Computed values

* CdZnW2O8 (space group P2, #3), biaxially strained by +3% in the (100) plane, cell otherwise fixed: PBEsol mean electron mass 1.75 electron masses
* Hf3Ru2CoAs3 (space group Amm2), +1.5% biaxial strain in the (001) plane: r2SCAN density of states within about 0.2 eV of the Fermi level 0.398 states/eV per atom
* CuAu-type InGaAs2: PBE+D3 bulk modulus 57 GPa
* Be4ReGa (space group F-43m, #216): LDA theoretical band gap 0.00 eV
* NbO (space group Pm-3m), -1% biaxial strain in the (001) plane: LDA density of states within about 0.2 eV of the Fermi level 0.376 states/eV per atom
* Mn2PtPdNi4 (space group Pmmm): PBE net moment 1.15 μB per atom
* silicon dioxide (space group Cmce, #64), uniaxial strain ∥ [010]: +0.5%: PBEsol lattice constant a 9.086 Å, lattice constant b 10.25 Å, lattice constant c 9.002 Å, density 1.903 g/cm³, mean distance to the nearest neighbour 1.612 Å, shortest distance from O to its first shell of neighbours 1.610 Å [measured: unstrained SiO2 (hexagonal quartz-like): density 2.65 g/cm³]
* Mg3Zn5O8 (space group Pm, #6), +1% equibiaxial strain in (001): PBE energy relative to the unstrained cell 1.069 meV/atom, mean in-plane stress, positive in tension 1.430 GPa
* InAlN2 (space group I-42d, #122), biaxially strained by +3.6% in the (001) plane, cell otherwise fixed: PBEsol mean distance to the nearest neighbour 2.012 Å, shortest distance from Al to its first shell of neighbours 1.945 Å, longest distance from Al to its first shell of neighbours 1.945 Å
* MgIr2O4 (space group Fd-3m, #227), biaxially strained by +3% in the (001) plane, cell otherwise fixed: PBEsol (remark: doubtful) hole mass (harmonic mean over directions) 4.180 m_e
* RbYCr2O6 (space group P4/mmm, #123): PET-OMat-S (machine-learned potential) (remark: without LO-TO splitting) top optical phonon 606 cm⁻¹
* cubic gallium(III) nitride: PBE (remark: doubtful: it includes the strain energy of another functional's geometry) energy relative to the wurtzite structure 5.68 meV/atom
* SnSiO4 (space group P21), +0.75% shear strain between [001] and [010]: HSE06 theoretical band gap 4.96 eV
* NdMn2Si2 (space group I4/mmm, #139), uniaxially strained by +2% along [001], zero transverse strain: PBEsol net moment 1.34 μB per atom [measured: unstrained NdMn2Si2 (ThCr2Si2 type, I4/mmm): saturation moment per atom 1.03 μB (powder, 4.2 K, at 20 kOe, Faraday method)]
* TaNbC2 (space group P-6m2), -2.4% biaxial strain in the (0001) plane, other dimensions held: PET-OMat-S (machine-learned potential) (remark: without LO-TO splitting) top optical phonon 686 cm⁻¹
* AgCu5Sn2 (space group Pm, #6), uniaxial strain ∥ [100]: -0.75%: PET-OMAD-S (machine-learned potential) volume 14.5 Å³ per atom
* CuMnCl4 (space group Cmmm, #65): PBE (remark: doubtful: it relaxed to a cell whose proportions differ from the given one's by over 8%) volume 22.9 Å³ per atom
* FeCo2 (space group P-3m1, #164): PBEsol volume 10.7 Å³ per atom
* rutile magnesium fluoride (space group P42/mnm, #136), -1.6% equibiaxial strain in (001): GW (G0W0@PBE) theoretical smallest direct gap 11.27 eV [measured: unstrained MgF2 (P42/mnm): band gap 12.2 eV]
* LaCr2BO6 (space group R32, #155): LDA net moment 0.00 μB per atom
* fersmite (calcium metaniobate), +0.75% equibiaxial strain in (001): LDA theoretical smallest direct gap 3.768 eV
* Cs2PdI6 (space group I4/mmm, #139), -1% equibiaxial strain in (001): HSE06@PBE theoretical smallest direct gap 1.192 eV
* W4Mo3 (space group Fmmm, #69): PBEsol energy of formation 0.00 eV per atom
* MgZnSi2O6 (space group R3), on the lattice of MgZnGe2O6: revPBE theoretical smallest direct gap 3.421 eV